| Compound | Symmetry | Case | Method | Remark | Result |
|---|---|---|---|---|---|
| ordered Zn₀.₅Hg₀.₅Te | R3m | biaxially strained by +1% in the (0001) plane | GGA-PBE | - | lattice constant a 4.570 Å; lattice constant c 22.09 Å; density 6.498 g/cm³; mean distance to the nearest neighbour 2.732 Å; shortest distance from Te to its first shell of neighbours 2.667 Å; longest distance from Te to its first shell of neighbours 2.854 Å |
| ZrSi2C2Sn | P3m1 | - | rev-vdW-DF2 | - | density 5.306 g/cm³; mean distance to the nearest neighbour 2.109 Å; lattice constant a 3.140 Å; lattice constant c 10.63 Å; mean distance from the Zr site to its first shell of neighbours 2.848 Å |
| Pb₆SeS₅ | C2/m | biaxially strained by +0.75% in the (010) plane | GLLB-SC | doubtful | hole mass (harmonic mean over directions) 0.185 m_e |
| InBP₂ | R3m | biaxially strained by -2.4% in the (0001) plane | GGA-PBE | - | strain normal to the (0001) plane 1.217 % |